Computed values

Crystal	Space group	Case	Theory	Remark	Result
SrAu2As4	Fddd, No. 70	-	DFT-HSE06	-	calculated smallest direct gap 0.94 eV; bandgap calculated with spin–orbit coupling (SOC) 0.19 eV
Mg5SeS4	I4/mmm, No. 139	-	r²SCAN with spin-orbit coupling, ΔSCF	-	Sb³⁺ Stokes shift 0.80 eV
Pd8Al	I4/mmm	(411) surface	DFT-r2SCAN	-	WF 4.89 eV
Y2CuGe3	Fmmm, No. 69	dilute-limit Ga incorporation	DFT-r2SCAN	-	gallium heat of solution -0.26 eV; gallium solution energy E_sol at saturation -0.10 eV; ΔV_rel(Ga) 1.0 Å^3
AgCd2GaTe4	I-4, No. 82	-	DFT-r2SCAN	-	ion-clamped dielectric constant (r²SCAN) 8.68
HfZrO4	P21212	-	DFT-HSE06	-	enthalpy of formation -3.59 eV per atom
CsPr(CO3)2	P-1	-	DFT-HSE06	4f levels left out	calculated E_gap 6.50 eV
Ba4SiAs4	P-43n, No. 218	-	r²SCAN+rVV10	-	γ_(001) for the most stable termination 0.569 J/m²
Cd2SeS	I-42d, No. 122	-	r²SCAN+rVV10	-	enthalpy of formation -0.75 eV per atom
AgCuHgGeS4	I-4	-	DFT-HSE06	-	calculated smallest direct gap 1.31 eV; bandgap calculated with spin–orbit coupling (SOC) 1.31 eV
Cu3GeP7	P21/m, No. 11	-	DFT-r2SCAN	-	G-modulus 60 GPa; Young's modulus 146 GPa
calcium silicofluoride	R-3, No. 148	-	r²SCAN+rVV10	-	compression modulus 23 GPa